DFT results

| Formula | Symmetry | Functional | Result | lab value |
|---|---|---|---|---|
| Fe5Zn4 | I4/mmm | DFT-r2SCAN | highest magnetic moment on any atom 2.80 μ_B; net magnetization 1.34 T; magnitude of the spin polarization at the Fermi level 42 %; energy advantage of parallel spin alignment over the best alternative arrangement 98 meV per magnetic atom | - |
| perovskite MnYO3 | - | r2SCAN+U | highest magnetic moment on any atom 3.35 μ_B; net magnetization 0.82 T; energy advantage of parallel spin alignment over the best alternative arrangement 4 meV per magnetic atom | ordered moment = 3.1 μB (orthorhombic, for Mn, helical magnetic structure, neutron diffraction); MnYO3 (hexagonal, P63cm): saturation moment per atom = 0.04 μB (in a saturating field, average per Mn over oxygen-deficient strained film on Al2O3 with coexisting ferromagnetic and antiferromagnetic regions, SQUID magnetometry) |
| D03 Fe3Ga | Fm-3m | OFR2 | highest magnetic moment on any atom 2.42 μ_B; net magnetization 1.61 T; magnitude of the spin polarization at the Fermi level 43 %; energy advantage of parallel spin alignment over the best alternative arrangement 60 meV per magnetic atom | ordered moment = 2.18 μB (for Fe, 298 K, site D) |
| hexagonal GaCo3 | P63/mmc, no. 194 | DFT-r2SCAN | highest magnetic moment on any atom 1.80 μ_B; net magnetization 1.29 T; magnitude of the spin polarization at the Fermi level 74 % | - |
| GdZrCo4B4 | P4/mmm | DFT-r2SCAN | highest magnetic moment on any atom 7.08 μ_B; net magnetization 0.00 T; magnitude of the spin polarization at the Fermi level 0.00 %; energy advantage of parallel spin alignment over the best alternative arrangement -9 meV per magnetic atom | - |
| hexagonal GaCdLa | P63/mmc, no. 194 | DFT-r2SCAN | highest magnetic moment on any atom 0.05 μ_B; net magnetization 0.02 T; magnitude of the spin polarization at the Fermi level 4 % | - |
| tetragonal BiGa2Sc5 | I4/mcm, no. 140 | DFT-r2SCAN | highest magnetic moment on any atom 0.32 μ_B; net magnetization 0.13 T; magnitude of the spin polarization at the Fermi level 71 %; energy advantage of parallel spin alignment over the best alternative arrangement 9 meV per magnetic atom | - |
| orthorhombic CoCe3C4 | Immm, no. 71 | DFT-r2SCAN | highest magnetic moment on any atom 1.53 μ_B; net magnetization 0.00 T; magnitude of the spin polarization at the Fermi level 0.00 %; energy advantage of parallel spin alignment over the best alternative arrangement -55 meV per magnetic atom | - |